{"formula": "Ba1 Ir8 P4", "sg": "I4/m", "xc": "DFT (r2SCAN)", "volume [Å³ per atom]": 16}
{"formula": "RbNa(BF4)2", "sg": "R-3m", "xc": "DFT (r2SCAN)", "hole mass (in the ab plane) [m_e]": 15, "hole mass (along c) [m_e]": 14}
{"formula": "P2 Rh1 W1", "sg": "P63/mmc", "xc": "DFT (r2SCAN)", "states at the Fermi level per eV per atom of its element (W 5d)": 0.47, "states at the Fermi level per eV per atom of its element (Rh 4d)": 0.59, "states at the Fermi level per eV per atom of its element (P 3p)": 0.29}
{"formula": "Au2 Cu5 Pd5", "sg": "C2/m", "xc": "DFT (r2SCAN)", "plasma frequency [eV]": 5.43, "rms Fermi velocity [×10⁵ m/s]": 6.83, "resistivity times mean free path [×10⁻¹⁶ Ω m²]": 12.1, "lowest plasma frequency [eV]": 4.93, "highest plasma frequency [eV]": 5.89, "resistivity times mean free path along best axis [×10⁻¹⁶ Ω m²]": 10.4}
{"formula": "CaIrZn3", "sg": "P4/nmm", "xc": "DFT (r2SCAN)", "colour CIELAB (L*)": 82, "colour CIELAB (a*)": -4, "colour CIELAB (b*)": 11, "colour CIELAB (C*)": 12}
{"formula": "Mg2AuGe", "sg": "P4/mmm", "xc": "DFT (r2SCAN)", "resistivity times mean free path along worst axis [×10⁻¹⁶ Ω m²]": 9.27}
{"formula": "Bi2 Se6 Ta3", "sg": "P63/mcm", "xc": "r²SCAN+rVV10", "absorption of a small sphere in water (400 to 700 nm) [μm²/μm³]": 12, "absorption of a small sphere in water (700 to 1350 nm) [μm²/μm³]": 5.1}
{"formula": "Au6 Sn1 Y1", "sg": "C2/m", "xc": "DFT (r2SCAN)", "mean Bader basin volume (Y) [Å³]": 13.7, "mean Bader basin volume (Au) [Å³]": 20.6, "mean Bader basin volume (Sn) [Å³]": 17.6}
{"formula": "In3S4", "sg": "R-3m", "xc": "r²SCAN+rVV10", "energy of formation [eV per atom]": -0.7}
{"formula": "In2 Pt9 Ta1", "sg": "P4/mmm", "xc": "DFT (r2SCAN)", "colour CIELAB (L*)": 84, "colour CIELAB (a*)": -4, "colour CIELAB (b*)": 2, "colour CIELAB (C*)": 4}
{"formula": "C8H20N22O6", "sg": "P-1", "xc": "r²SCAN+rVV10", "mean electron mass [electron masses]": 20.00}
{"formula": "Co1 S2 Te1", "sg": "R-3m", "xc": "DFT (r2SCAN)", "nearest neighbours (Co–S) [Å]": 2.27, "nearest neighbours (Te–S) [Å]": 2.66}
{"formula": "As3 Si3 Ti10", "sg": "P-62m", "xc": "DFT (r2SCAN)", "colour CIELAB (L*)": 77, "colour CIELAB (a*)": -4, "colour CIELAB (b*)": 5, "colour CIELAB (C*)": 6}
{"formula": "C12H16N6O2", "sg": "C2/c", "xc": "hybrid DFT (HSE06)", "calculated band gap [eV]": 3.9}
{"formula": "CsDyZnS3", "sg": "Cmcm", "xc": "r²SCAN+rVV10", "mean electron mass [electron masses]": 0.63}
{"formula": "ErNiGa", "sg": "Pnma", "xc": "DFT (r2SCAN)", "colour CIELAB (L*)": 78, "colour CIELAB (a*)": 1, "colour CIELAB (b*)": 7, "colour CIELAB (C*)": 7}